When Cu3Sc2AlO6 (C2/m) is calculated with DFT-r2SCAN, the enthalpy of formation is -2.5 eV per atom. When Sc6In5S11 (P-3m1) is calculated with r2SCAN+rVV10, the enthalpy of formation is -1.6 eV per atom. We ran r2SCAN+U+rVV10 on CoMn2O6 (P-31m) and found that its enthalpy of formation is -1.4 eV per atom. We ran DFT-r2SCAN on Ti2WO7 (C2/m) and found that its enthalpy of formation is -2.8 eV per atom.